Compound & Space group & Case & Method & Remark & Result \\
\hline
α-cristobalite SiO$_{2}$(101) slab terminated by 4.9 single Si–OH groups per nm² of surface & - & etch step (*O)3Ti(OH) + HF(g) + H2O(g) → (*O)3TiF + H2O(g) + H2O(g) (HF replacing OH, with H2O as the proton's relay; Ti in place of the reacting Si atom), 1.63 nm² cell & HSE06-D3(BJ)//r²SCAN+rVV10 with a ωB97M-V cluster correction & not checked against measurements & energy of reaction for infinitely separated reactants and products -0.41 eV; reaction energy ΔE$_{r}$ (free reactants to adsorbed products, desorption excluded) -1.71 eV; combined desorption energy of the two volatile products 1.30 eV \\
solid W(C11H14)(CO)3 (C11H14 has SMILES CC1Cc2ccccc2C1C) & - & molecular crystal, space group P212121, 4 formula units per primitive cell, hypothetical packing copied from the Cr analogue & PBE0-D4//rev-vdW-DF2 & the same calculation in rev-vdW-DF2 missed its lab check on differences between like compounds & magnitude of the static lattice energy (vibrations neglected) 113.8 kJ mol⁻¹; sublimation enthalpy at 298 K from the static energy with a −2RT correction 108.9 kJ mol⁻¹; static sublimation energy (D4 dispersion term only) 98.6 kJ mol⁻¹ \\
gaseous CoMe(CO)4 & - & name: tetracarbonyl(methyl)cobalt & ωB97X-D3(BJ) & - & shortest centre–ligand Co–C bond distance 1.808 Å; longest Co–C distance from the central atom to a ligand 2.038 Å; min ∠C-Co-C 84 °; max. bond angle C-Co-C 180 ° \\
gas-phase dipolar dissociation e⁻ + Cr(OH) → Cr⁺ + OH⁻ + e⁻ & - & - & B2GP-PLYP-D3(BJ)//ωB97X-D3(BJ) & not checked against measurements & 0 K thermochemical limit for the reaction 8.57 eV \\
bare TiN(100) & - & reaction [C2H3O2]* + MoF6 → F* + [C2H3O2]MoF5* at a full inhibitor layer of acetic acid (bound by AcOH → C2H3O2* + ½ H2; 5.6 per nm²), less one molecule per cell,, 1.78 nm² cell, gas at 10 Pa & transition-state theory on optB88-vdW//r²SCAN+rVV10 & not checked against measurements; other bonds change too; the product can fall back, so it assumes a further step that takes 1 s; with estimated vibrations & log₁₀ of the net reaction rate per surface site (s⁻¹) at 250 °C, side reactions ignored -16.9; log₁₀ of the net reaction rate per surface site (s⁻¹) at 400 °C, side reactions ignored -13.1; log₁₀ of the net reaction rate per surface site (s⁻¹) at 550 °C, side reactions ignored -10.7 \\
the asymmetric 43.1° grain boundary (3 -15 5)/(13 -9 3) (Σ37) in fluorite CoSi2 & - & - & r²SCAN + Landauer transport & this method missed its lab check on pure metals' clean boundaries & resistance–area product (RA) 2.92 fΩ m²; mean electron reflection probability for incidence from the (3 $\bar{1}$5 5) grain 70.0 %; mean electron reflection probability for incidence from the (13 $\bar{9}$ 3) grain 70.2 %; specific Landauer conductance (per unit area) 0.2398 ×10¹⁵ S/m² \\
clean Pt(111) & - & reaction MoO2Cl2 → MoO2Cl* + Cl* at a full inhibitor layer of aniline (bound by aniline → aniline*; 1.8 per nm²), 1.67 nm² cell, gas at 10 Pa & transition-state theory on rev-vdW-DF2//r²SCAN+rVV10 & not checked against measurements; an unconfirmed saddle; with estimated vibrations & log10 k$_{r}$ (reverse reaction, k$_{r}$ in s⁻¹) at 400 °C 10.5; log10 of the gross forward rate per site in s⁻¹ at 400 °C, not corrected for the reverse reaction 4.2 \\
1,3-dimethylimidazol-2-ylidene adsorbed on bare Co(0001) & - & coverage 1.19 per nm², intact & vdW-DF2 & the same calculation in r2SCAN+rVV10 missed its lab check & adsorption energy, defined as E(adsorbate/surface) − E(surface) − E(free adsorbate) -1.34 eV \\
interstitial N at the coincidence interface of Si-terminated CoSi2(111) with N-terminated WC-type TaN(0001) & - & one solute atom per 0.86 nm², matched at 7:12 surface cells, rotated by 10.9°, TaN strained by -2.2% and -2.2% & DFT-r2SCAN & not checked against measurements; an idealized interface, with no sites tried inside the TaN; a lower structure may exist; the clean interface may be only metastable & minimum segregation energy over all sites, referenced to an interstitial site in bulk CoSi$_{2}$ (negative = attractive) -2.26 eV \\
AlN (wurtzite), Ca content 16.7% and Zr content 16.7% of cation sites & - & (0001) film at -2% biaxial strain, one quasi-random Al32Ca8Zr8N48 cell, single domain & DFT-r2SCAN & the same calculation in r2SCAN+rVV10 missed its lab check & d$_{33}$,eff of a clamped film along the film normal 4.89 pm/V \\
alpha-Al$_{2}$O$_{3}$ & - & Si-on-O substitution, charge +4, Si relaxed off the site, like an interstitial beside a vacancy, no free-carrier scattering, averaged over directions & PBEsol (partly with r²SCAN force constants) + T-matrix and Boltzmann transport & the same calculation in r2SCAN missed its lab check on dopants that give free carriers; the defect's scattering is probably a little low & critical defect concentration for a 10% drop in κ$_{L}$ at 300 K 1.5e+19 cm⁻³; critical defect concentration for a 50% drop in κ$_{L}$ at 300 K 2.2e+20 cm⁻³ \\
Ru & P63/mmc & Cu on Ru's site at the coherent twin boundary on (10-11) & DFT-r2SCAN & not checked against measurements & segregation energy at the smaller site in the fault plane (negative = bound) -0.404 eV \\